First-principles data

| Formula | Space group | System | Method | Remark | Result |
|---|---|---|---|---|---|
| gaseous WCl5(NH2)⁺ | - | doublet, cation of: amidopentachlorotungsten | ωB97X-D3(BJ) | - | zero-point energy EZP 0.864 eV |
| substrate-free Hf0.5Zr0.5O2 film with a thickness of 6 cation layers, cut parallel to the (001) plane of the polar Pca21 crystal | - | polar axis c, Hf and Zr in alternate planes, 1×2 cell, with 1 × (O²⁻ added on the positive face and O²⁻ taken off on the negative face) per 53 Å² cell | LDA on r²SCAN+rVV10 geometries | not checked against measurements; it may have no barrier to the lower form; only metastable | surface energy (mean of both faces) 2.13 J/m2; ΔE vs. bulk monoclinic (P21/c) 629.3 meV per cation; E_vac at the face with positive polarisation charge referenced to E_vac at the face with negative polarisation charge -0.60 eV |
| Al-doped 4H-SiC (P6₃mc, 1.3×10²¹ cm⁻³, 2.78% of C sites substituted) | - | periodic array of neutral dopants, site beside 4 Si (quasi-cubic), at the undoped r2SCAN lattice, site symmetry 3m, no spin-orbit coupling | TASK on r²SCAN geometries | not checked against measurements; another form is close in energy, and other methods may prefer it | calculated mean energy of the lowest minority-spin impurity band in the gap (above the valence band edge) 1.13 eV; calculated bottom of the lowest minority-spin impurity band in the gap (above the valence band edge) 0.95 eV; calculated top of the lowest minority-spin impurity band in the gap (above the valence band edge) 1.34 eV; occupancy f of the lowest minority-spin impurity band (IB) in the gap 100 %; share on Al of the lowest minority-spin impurity band in the gap 21 %; fraction of the lowest minority-spin in-gap impurity band localized on the neighbors of Al 34 % |
| gas-phase reaction Al(C2H5)Cl2 → AlCl2 + C2H5 | - | - | optB88-vdW//PBE0-D3(BJ) | not checked against measurements | enthalpy of reaction at 298 K 301.6 kJ/mol |
| α-cristobalite SiO2(101) with 4.9 single silanols per nm² | - | reaction O-H* + SiMeCl3 → O-SiMeCl2* + HCl (first ligand exchange), 1.63 nm² cell | r²SCAN+rVV10 | - | ΔZPE (adsorbed reactants → transition state) 0.03 eV; change in zero-point energy from the separated reactants to the transition state 0.03 eV; ΔE_ZPE for reactant adsorption before reaction 0.01 eV; reaction zero-point energy change ΔZPE (infinitely separated reactants to infinitely separated products) -0.11 eV |
| pristine W(110) | - | reaction [C5H14NSi]* + Hf(MeCp)2Me(OMe) → Me* + [C5H14NSi]Hf(MeCp)2(OMe)* (Hf(MeCp)2Me(OMe) = methoxo(methyl)bis(methylcyclopentadienyl)hafnium) at a full inhibitor layer of (dimethylamino)trimethylsilane (bound by SiMe3(NMe2) → SiC5H14N* + ½ H2; 2.0 per nm²), 1.48 nm² cell | rev-vdW-DF2//r²SCAN+rVV10 | not checked against measurements; from a constrained structure, not a true saddle | saddle-point energy relative to the isolated reactants 1.71 eV; Ea from the adsorbed state 2.25 eV |
| ZrO2 in the polar orthorhombic Pca2₁ phase with Y on 6.25% of the cation sublattice, layered by filling adjacent cation planes ⊥ b in turn, and charge-compensating vacancies on 1.56% of O sites | - | stress-free, Zr30Y2O63 cell, uniform polarization reversal through the tetragonal structure | GGA-PBEsol | the same calculation in r2SCAN+rVV10 missed its lab check; real films switch at far lower fields | intrinsic coercive field from the maximum slope of the switching path, forward 7.8 MV/cm; intrinsic switching field from the maximum slope of the energy path, backward 6.0 MV/cm |
| aqueous-phase scission of the germanium–oxygen bond in Ge(OH)3-OGeH3 (a molecular model for GeO2) by the F⁻ ion | - | 3 further explicit waters, etchant at 1 mol/L, an alternative to the lowest path found, associative path | ωB97M-V/C-PCM//B3LYP-D4 | this method missed its lab check | ΔG‡ at 25 °C (maximum rise in G from the reactants or any prior minimum) 71.5 kJ/mol |
| Mo(110), with half a layer of O in threefold hollows (2×1) | - | surface Mo atom (bonded to 2 O and 10 Mo, and to Br of the adsorbate; 1.2 Å below the adsorbate-free surface's top heavy atom; one of 2 alike) beside intact adsorbed HfBr4, coverage 0.89 per nm² | r²SCAN+rVV10 | partly dissociated, with a bond stretched by over 18% | smallest bond length d(Mo–O) 2.07 Å; length of the longest molybdenum–oxygen bond 2.17 Å; min. Mo-Mo bond distance 2.56 Å; Mo-Mo bond length (max) 3.26 Å; molybdenum–bromine bond distance to the adsorbate 2.91 Å |
| gaseous Al(OiPr) | - | name: isopropoxoaluminium | binary-encounter-Bethe (BEB) theory on Hartree-Fock orbitals with an ωB97M-V threshold | not checked against measurements | total ionization cross section at an incident electron energy of 10 eV 0.374 Å²; total ionization cross section at an incident electron energy of 12 eV 1.01 Å²; total ionization cross section at an incident electron energy of 15 eV 2.29 Å²; total ionization cross section at an incident electron energy of 20 eV 5.01 Å²; total ionization cross section at an incident electron energy of 30 eV 8.84 Å²; total ionization cross section at an incident electron energy of 50 eV 11.9 Å² |
| dissociation of adsorbed AlHF into adsorbed AlH and F on the Al/Rh-terminated RhAl(110) surface | - | - | r²SCAN+rVV10//rev-vdW-DF2 | this method puts whole depositions too far uphill; a bond is so stretched that an adsorbate may be little more than its pieces | reaction energy at infinite separation of the adsorbed species 1.45 eV |
| reaction Al(CF3)2(g) + e⁻ → Al(CF3)⁻(g) + CF3(g) | - | - | B2GP-PLYP-D3(BJ)//ωB97X-D3(BJ) | not checked against measurements | thermochemical threshold at 0 K 0.96 eV |
| NbSi2 (niobium disilicide) | No. 180 | tungsten substitutional on niobium | r²SCAN | not checked against measurements | E_f − E_f,min for W sites, Nb-rich limit bounded by zero native defect formation energy 0.18 eV; E_f − E_f,min for W sites, Si-rich limit bounded by zero native defect formation energy 0.00 eV; defect formation energy relative to the lowest-energy W site, with chemical potentials halfway between their extremes 0.00 eV |
| bare TiN(100) | - | MoO2Cl2 adsorbed on a full inhibitor layer of CF3COOH (bound by CF3COOH → C2O2F3* + ½ H2; 5.6 per nm²), less one molecule per cell,, 1.78 nm² cell, gas at 10 Pa | transition-state theory on optB88-vdW//r²SCAN+rVV10 | not checked against measurements; with estimated vibrations | common logarithm of the fraction of sites occupied by the intact molecule at equilibrium at 400 °C, disregarding reactions -2.6 |
| gaseous H2S | - | name: hydrogen sulfide | ωB97M-V without VV10//ωB97X-D3(BJ) | not checked against measurements | orientationally averaged static electronic polarizability 3.68 Å3 |
| a free-standing (111) film of 5 cation layers cut from monoclinic (P21/c) HfO2 | - | with 2 × (O replaced by NH) on each face per 49 Å² cell | PBEsol on r²SCAN+rVV10 geometries | not checked against measurements; sensitive to the arrangement of H | absolute vacuum-level difference between the two surfaces 0.00 eV |
| a-Al2O3 slab with 7.2 surface OH per nm² | - | reaction O-H* + Si2H6 → O-SiH2(SiH3)* + H2, 1.11 nm² cell, gas at 10 Pa | transition-state theory on optB88-vdW//r²SCAN+rVV10 | r2SCAN+rVV10 missed its lab check on sticking probabilities; includes a surface proton's move; one patch of a glass that a learned potential made; the slab has a lower form; with estimated vibrations | log10 of the site-normalised net rate (s⁻¹) at 150 °C, parallel reactions not considered -4.3; log10 of the site-normalised net rate (s⁻¹) at 250 °C, parallel reactions not considered -3.6; log10 of the site-normalised net rate (s⁻¹) at 350 °C, parallel reactions not considered -3.1; log10 of the site-normalised net rate (s⁻¹) at 450 °C, parallel reactions not considered -2.8 |
| ZnTe (zinc telluride) | - | iron substitutional on zinc | DD-RSH-CAM | - | nearest-neighbor Fe-Te distance (charge state 0) 2.69 Å; off-center displacement of Fe (charge state 0) 0.04 Å |
| reaction of HF with Ga(OH)2(H2O)–PH2 (model compound for GaP) that cleaves the Ga–P linkage in aqueous solution | - | no further explicit waters, etchant at 1 mol/L, a path on which the metal first binds the new group | ωB97M-V/SMD//B3LYP-D4 | this method missed its lab check; the change with temperature is unreliable; the metal has fewer neighbors than in many solids, so may react far more easily than its film; the metal may hold too few waters; ωB97M-V's barriers on metals are below measured ones | ΔG‡ at 80 °C (maximum rise in G from the reactants or any prior minimum) 81.4 kJ/mol; per-bond log10 TST rate (rate in s⁻¹) for 1 M etchant at T = 80 °C 0.8 |
| Sc-doped wurtzite AlN with Sc on 25% of cation sites | - | (0001) film at 0% biaxial strain, one quasi-random Al36Sc12N48 cell | DFT-LDA | the same calculation in HSE06 missed its lab check | calculated band gap (counting any defect levels) 3.40 eV |
| wurtzite Ga0.75Sc0.25N with Al on 50% of the cation sites | - | stress-free, one quasi-random Al24Sc12Ga12N48 cell, single domain | GGA-PBEsol | not checked against measurements | stiffness matrix element C11 303 GPa; stiffness matrix element C12 143 GPa; stiffness matrix element C13 123 GPa; stiffness matrix element C33 238 GPa; stiffness matrix element C44 89 GPa |
| OH on clean Cu(100) | - | coverage 0.99 per nm², intact | r²SCAN+rVV10 | - | shortest bond from adsorbate O to surface Cu 2.14 Å; largest change in O–H bond distance upon adsorption -0.006 Å |
| the gas-phase reaction CH2CHNH2 → CH2CNH + H2 | - | - | ωB97M(2)//PBE0-D3(BJ) | not checked against measurements | enthalpy of reaction at 298 K 132.9 kJ/mol |
| Si3N4/Al0.25Ga0.75N (polar faces) | - | model's 4 N atoms bonded to three Ga and one Si in the Al0.25Ga0.75N in a stack | PBEsol on HSE06 geometries | atoms' shifts narrowly missed their lab check; one small model of the interface | avg. initial-state N 1s CLS vs. mean BE in the Al0.25Ga0.75N interior 0.60 eV; minimum initial-state N 1s core-level shift relative to the mean line inside the Al0.25Ga0.75N 0.36 eV; highest initial-state N 1s core-level shift with respect to the mean in the Al0.25Ga0.75N interior 0.86 eV |
| gaseous triisopropoxoaluminium (Al(OiPr)3) | - | Al atom (bonded to 3 O), isolated molecule | HSE06 ΔSCF on r²SCAN+rVV10 geometries | its lab check passed, but lacked some of these elements; its calibration, in a metal, may not carry over | Al 2p3/2 ionization potential (IP, relative to vacuum, aligned to one experimental line) 79.89 eV |
| a-InGaZnO4 at a low density of 4.75 g/cm³ | - | Ga atom (bonded to 4 O; 2.46 Å from the defect) at an O vacancy holding two H (charge +2; as one H on metal and a hydroxyl; the missing O was bonded to 2 In and 1 Zn; nearest metals In at 2.0 Å, Zn at 2.5 Å, Zn at 2.8 Å, Zn at 3.7 Å and Ga at 4.0 Å) | HSE06 on r²SCAN geometries | such values missed their lab check; a learned potential made the glass; includes a lasting rearrangement of the glass | NQCC C_Q for Ga-71 22.3 MHz |
| gas-phase dissociative electron attachment e⁻ + MoCp2Cl → MoCpCl + Cp⁻ | - | - | ωB97M-V//ωB97X-D3(BJ) | not checked against measurements | thermochemical threshold at 0 K 1.83 eV |
| bare TiSi2 (001) substrate (C54 phase) | - | surface Ti atom (bonded to 7 Si, and to C of the adsorbate; level with the adsorbate-free surface's top heavy atom) beside intact adsorbed SiMe3(NHSiMe3), coverage 0.64 per nm² | PBEsol ΔSCF on r²SCAN+rVV10 geometries | its lab check passed, but had no case like this; the thin slab distorts; the surface is metastable, as it has a lower form; its calibration, in a metal, may not carry over; a bond of the surface opens | Ti 2p3/2 core-level binding energy relative to EF (calibrated against one experimental peak) 453.89 eV |
| gas-phase ion-pair formation e⁻ + Zr(NMe2) → Zr⁺ + NMe2⁻ + e⁻ | - | - | ωB97M-V//ωB97X-D3(BJ) | not checked against measurements; a ground state's spin is unsure; an atom's spin-orbit lowering may be too small | thermochemical threshold at 0 K 9.51 eV |
| otherwise hydrogen-covered (000-1) face of 4H-SiC with bilayer steps | - | reaction Si2H6(g) → SiH3* + SiH3* (dissociative adsorption; SiH3 goes to the C atom and SiH3 to the Si atom) at an atom of a step's edge and a top atom bonded to it (bare Si and bare C), 2.62 nm² cell | RPBE//r²SCAN+rVV10 | not checked against measurements | E_ads before reaction (negative = bound) 0.30 eV; reaction energy relative to the separated reactants, product at the best site found -1.82 eV |
| the gas-phase dissociative electron attachment e⁻ + PtMe → Pt⁻ + CH3 | - | - | r²SCAN-D4//ωB97X-D3(BJ) | not checked against measurements | thermochemical threshold at 0 K 0.89 eV |
| Ru(0001) with 1.0×10¹⁴ F/cm² on its terrace | - | etch step *RuO2F + *F → RuO2F2(g) (the Ru is an adatom, and takes F from the terrace), 1.01 nm² cell | rev-vdW-DF2//r²SCAN+rVV10 | not checked against measurements; a structure isn't fully relaxed | E(adsorbed product, lowest form found) − E(reactant state) 0.31 eV; desorption energy of the gaseous product relative to its most stable adsorbed state found 4.57 eV |